Computed values

formula; functional; remark; average In–O bond distance [Å]; average Sn–O bond distance [Å]; average Zn–O bond distance [Å]
amorphous In_3Sn_1Zn_2O_x; r²SCAN; a learned potential made the glass; 2.190; 2.082; 2.032